Calculated properties

compound  system  theory  remark  result
the reaction H2O* → OH* + H* on Ru(10-15) precovered with 1.2 dmbd per nm²  1.69 nm² cell, dmbd: 2,3-dimethylbutadiene  rev-vdW-DF2  this method missed its lab check on clean surfaces' barriers  E<sub>TS</sub> − E<sub>IS</sub>, with the adsorbed reactant as initial state 0.48 eV; reverse activation energy relative to the separately adsorbed products 1.42 eV
CH<sub>2</sub>CHCHC* → CHCHCHC* + H* step on the (001) face of Al/Cu-terminated η2-CuAl, indexed with b < c < a  -  optB88-vdW//rev-vdW-DF2  the same calculation in rev-vdW-DF2 missed its lab check  E<sub>TS</sub> − E<sub>IS</sub>, with the adsorbed reactant as initial state 0.97 eV